Calculated properties

Calculations on CMg$_2$NSc$_6$ (#225) with r2SCAN meta-GGA yield an unscreened Drude plasma energy of 2.15 eV, an energy of the lowest-lying plasmon of 13.04 eV, a solar absorptance of an opaque sample of 55 %, a daylight transmission at 10 nm thickness of 28 % and an absorptive part ε$_2$ of the interband dielectric function averaged from 800 to 2500 nm of 15.
With r2SCAN meta-GGA, we obtain for AlAu$_6$Pd (#38) an unscreened Drude plasma energy of 5.99 eV, a minimum unscreened plasma energy over polarizations of 5.61 eV, a Q$_{LSP}$ (−ε′/ε″) at 633 nm of 1.1, a solar absorptance of an opaque sample of 27 %, a daylight transmission at 10 nm thickness of 38 % and a hyperbolic window width of 0.00 eV.
With r2SCAN meta-GGA, we obtain for As$_4$La$_2$Rh$_3$Sc (#115) an unscreened Drude plasma energy of 3.27 eV, a minimum unscreened plasma energy over polarizations of 1.79 eV, an energy of the lowest-lying plasmon of 16.25 eV, a solar absorptance of an opaque sample of 52 %, a daylight transmission at 10 nm thickness of 33 % and a hyperbolic window width of 0.00 eV.
With r2SCAN meta-GGA, we obtain for Re$_4$Si$_2$Y (#136) an unscreened Drude plasma energy of 3.75 eV, a minimum unscreened plasma energy over polarizations of 3.11 eV, an energy of the lowest-lying plasmon of 22.28 eV, a solar absorptance of an opaque sample of 48 %, a daylight transmission at 10 nm thickness of 21 % and a hyperbolic window width of 0.00 eV.
With r2SCAN meta-GGA, we obtain for Al$_4$Ti$_3$Zn$_2$ (#12) an unscreened Drude plasma energy of 3.49 eV, a minimum unscreened plasma energy over polarizations of 2.05 eV, an energy of the lowest-lying plasmon of 16.20 eV, a solar absorptance of an opaque sample of 49 %, a daylight transmission at 10 nm thickness of 31 % and a hyperbolic window width of 0.00 eV.
With r2SCAN meta-GGA, we obtain for Sc2Cu3Ga (R-3m) an unscreened Drude plasma energy of 4.59 eV, a minimum unscreened plasma energy over polarizations of 4.38 eV, an energy of the lowest-lying plasmon of 14.02 eV, a Q$_{LSP}$ (−ε′/ε″) at 633 nm of 0.42, a solar absorptance of an opaque sample of 38 % and a daylight transmission at 10 nm thickness of 38 %.
With r2SCAN meta-GGA, we obtain for TiVC2 (P63/mmc) an unscreened Drude plasma energy of 3.53 eV, a minimum unscreened plasma energy over polarizations of 3.34 eV, an energy of the lowest-lying plasmon of 12.61 eV, a solar absorptance of an opaque sample of 46 %, a daylight transmission at 10 nm thickness of 22 % and a hyperbolic window width of 0.00 eV.
Calculations on FeGeHf (#139) with r2SCAN meta-GGA yield an unscreened Drude plasma energy of 3.93 eV, a minimum unscreened plasma energy over polarizations of 3.87 eV, an energy of the lowest-lying plasmon of 18.30 eV, a solar absorptance of an opaque sample of 47 %, a daylight transmission at 10 nm thickness of 29 % and a hyperbolic window width of 0.00 eV.
With r2SCAN meta-GGA, we obtain for ordered AuIn$_{1.5}$Ga$_{0.5}$ (#115) an unscreened Drude plasma energy of 7.18 eV, an energy of the lowest-lying plasmon of 10.55 eV, a Q$_{LSP}$ (−ε′/ε″) at 633 nm of 0.32, a solar absorptance of an opaque sample of 24 %, a daylight transmission at 10 nm thickness of 13 % and a hyperbolic window width of 0.00 eV.
With r2SCAN meta-GGA, we obtain for Ba$_2$Ca$_2$Zn (#139) an unscreened Drude plasma energy of 2.90 eV, a minimum unscreened plasma energy over polarizations of 1.99 eV, an energy of the lowest-lying plasmon of 7.81 eV, a Q$_{LSP}$ (−ε′/ε″) at 633 nm of 1.1, a solar absorptance of an opaque sample of 38 % and a daylight transmission at 10 nm thickness of 55 %.
With r²SCAN+rVV10, we obtain for BaAuSb2 (Cmcm) an unscreened Drude plasma energy of 4.76 eV, a minimum unscreened plasma energy over polarizations of 1.58 eV, an energy of the lowest-lying plasmon of 10.86 eV, a solar absorptance of an opaque sample of 47 %, a daylight transmission at 10 nm thickness of 36 % and a hyperbolic window width of 0.82 eV.
Calculations on CaMgY$_2$ (#123) with r2SCAN meta-GGA yield an unscreened Drude plasma energy of 2.04 eV, a minimum unscreened plasma energy over polarizations of 1.92 eV, an energy of the lowest-lying plasmon of 10.48 eV, a Q$_{LSP}$ (−ε′/ε″) at 633 nm of 0.49, a solar absorptance of an opaque sample of 40 % and a daylight transmission at 10 nm thickness of 36 %.
Calculations on Sc5TiPt6 (Immm) with r2SCAN meta-GGA yield an unscreened Drude plasma energy of 5.30 eV, a minimum unscreened plasma energy over polarizations of 4.51 eV, an energy of the lowest-lying plasmon of 12.06 eV, a Q$_{LSP}$ (−ε′/ε″) at 633 nm of 0.73, a solar absorptance of an opaque sample of 38 % and a daylight transmission at 10 nm thickness of 51 %.
Calculations on Ca$_3$Ga$_3$Ge$_2$Rh (#189) with r2SCAN meta-GGA yield an unscreened Drude plasma energy of 3.81 eV, a minimum unscreened plasma energy over polarizations of 3.17 eV, an energy of the lowest-lying plasmon of 13.78 eV, a solar absorptance of an opaque sample of 48 %, a daylight transmission at 10 nm thickness of 21 % and a hyperbolic window width of 0.00 eV.
Calculations on MnSiZr (#189) with r2SCAN meta-GGA yield an unscreened Drude plasma energy of 2.14 eV, a minimum unscreened plasma energy over polarizations of 1.61 eV, an energy of the lowest-lying plasmon of 17.89 eV, a solar absorptance of an opaque sample of 47 %, a daylight transmission at 10 nm thickness of 24 % and a hyperbolic window width of 0.00 eV.
With r2SCAN meta-GGA, we obtain for AlMnNi$_6$ (#123) an unscreened Drude plasma energy of 5.24 eV, a minimum unscreened plasma energy over polarizations of 5.17 eV, an energy of the lowest-lying plasmon of 12.22 eV, a Q$_{LSP}$ (−ε′/ε″) at 633 nm of 0.02, a solar absorptance of an opaque sample of 36 % and a daylight transmission at 10 nm thickness of 16 %.